DFT results

Calculations on the (100) facet of tetragonal WRhNi6 (I4/mmm, tetragonal) (7.3 Å thin film) with HSE06 yield a density of states within about 0.2 eV of the Fermi level of 0.342 states/eV per atom, a spin polarisation near the Fermi level of 25.84 % and a largest spin moment on one atom of 1.038 μB.

With WC, we obtain for the (100) facet of tetragonal LaPt2Zn4 (P42/mnm, tetragonal) (11.3 Å thin film) (remark: doubtful) a density of states within about 0.2 eV of the Fermi level of 0.574 states/eV per atom.

Calculations on tetragonal Hf2IrCo2 (P4/mbm, tetragonal) with r2SCAN yield a density of states within about 0.2 eV of the Fermi level of 0.757 states/eV per atom.

With mBEEF, we obtain for the (010) surface of Ti3Se (Cmcm) (14.1 Å film) a density of states within about 0.2 eV of the Fermi level of 0.983 states/eV per atom.